Computed values

r²SCAN gives a (0001) slab of intermetallic HfZr$_{3}$Re$_{6}$Zn$_{2}$ (P3m1) a surface energy γ of 1.73 J/m^2. r²SCAN gives a (11$\bar{2}$0) slab of Tb$_{6}$CrTe$_{2}$ (terbium chromium telluride) (P$\bar{6}$2m) a surface energy γ of 0.84 J/m^2. r²SCAN gives a (350) slab of Cs$_{2}$NiAs$_{2}$ (cesium nickel arsenide) (Cmcm) (no spin) (remark: perhaps lowered by a distortion) a surface energy γ of 0.34 J/m^2. r²SCAN predicts that the (100) surface of LiMnAl2 (Fm-3m) has a surface energy γ of 1.43 J/m^2. r²SCAN predicts that a (112) slab of Li$_{3}$PO$_{4}$ (I$\bar{4}$2m) has a surface energy γ of 0.96 J/m^2. r²SCAN gives the (131) surface of Li3YMn2Zr2N6 (Cm) a surface energy γ of 0.98 J/m^2. r²SCAN gives a (321) slab of intermetallic Ta$_{6}$IrAu (Pm$\bar{3}$) a surface energy γ of 2.85 J/m^2. r²SCAN gives the (101) surface of Mn2Fe5GaN8 (I-4m2) a surface energy γ of 1.35 J/m^2. r²SCAN gives the (103) surface of tetragonal Fe2B (I4/mcm) a surface energy γ of 2.86 J/m^2. r²SCAN gives a (211) slab of Tb$_{2}$CdGe$_{2}$ (terbium cadmium germanide) (P4/mbm) a surface energy γ of 1.14 J/m^2. r²SCAN gives a (31$\bar{1}$) slab of ZrWN$_{2}$ (zirconium tungsten nitride) (C2/m) a surface energy γ of 1.74 J/m^2. r²SCAN predicts that the (011) face of RbLi(NO₃)₂ (P2₁2₁2₁) has a surface energy γ of 0.21 J/m^2. r²SCAN+U gives a (120) slab of V$_{2}$SiO$_{4}$ (Imma) a surface energy γ of 1.57 J/m^2. r²SCAN predicts that the (01-12) surface of Hf2Ni9Ge (R3m) (no spin) has a surface energy γ of 2.22 J/m^2. r²SCAN+rVV10 gives a (100) slab of Sc$_{2}$S$_{3}$ (scandium sulfide) (Fddd) a surface energy γ of 0.69 J/m^2. r²SCAN predicts that a (105) slab of La$_{2}$ZnO$_{2}$ (lanthanum zinc oxide) (I4/mmm) has a surface energy γ of 0.71 J/m^2. r²SCAN gives a (001) slab of Sr$_{2}$CaSi$_{2}$O$_{7}$ (P$\bar{4}$2$_{1}$m) a surface energy γ of 0.98 J/m^2. r²SCAN+rVV10 gives a (112) slab of Ti$_{2}$MnNiGe$_{2}$ (titanium manganese nickel germanide) (Pmn2$_{1}$) a surface energy γ of 2.05 J/m^2. r²SCAN predicts that a (100) slab of intermetallic TiAg$_{7}$ (Fm$\bar{3}$m) has a surface energy γ of 1.04 J/m^2. r²SCAN gives a (112) slab of cristobalite-type BAsO$_{4}$ a surface energy γ of 0.78 J/m^2. r²SCAN gives the (110) surface of TmB12C2 (Imma) a surface energy γ of 2.39 J/m^2. r²SCAN gives the (10-11) surface of LaPd5 (P6/mmm) a surface energy γ of 1.51 J/m^2. r²SCAN gives a (01$\bar{1}$8) slab of MgZr$_{2}$CN$_{2}$ (R3m) a surface energy γ of 1.59 J/m^2. r²SCAN+rVV10 gives a (10$\bar{2}$) slab of monoclinic N$_{2}$O$_{4}$ a surface energy γ of 0.15 J/m^2. r²SCAN gives a (221) slab of B2 RuGa (Pm$\bar{3}$m) a surface energy γ of 2.15 J/m^2. r²SCAN predicts that a (001) slab of CaCd$_{4}$O$_{5}$ (calcium cadmium oxide) (I4/m) has a surface energy γ of 0.75 J/m^2. r²SCAN predicts that a (110) slab of SrCaScRuO$_{6}$ (P2$_{1}$) has a surface energy γ of 1.31 J/m^2. r²SCAN+U predicts that a (100) slab of Mn$_{5}$SiO$_{12}$ (Cmmm) has a surface energy γ of 1.16 J/m^2. PBEsol gives a (321) slab of intermetallic Sc$_{8}$Ni$_{5}$Ga$_{3}$ (Pm$\bar{3}$m) (no spin) a surface energy γ of 1.52 J/m^2. r²SCAN predicts that a (201) slab of aragonite-type SrCO$_{3}$ has a surface energy γ of 0.59 J/m^2. r²SCAN+rVV10 predicts that a (100) slab of TaOI$_{2}$Br (Cm) has a surface energy γ of 0.16 J/m^2. r²SCAN+rVV10 gives a (001) slab of CsRbKAuPb$_{3}$Sn (Pc) a surface energy γ of 0.35 J/m^2.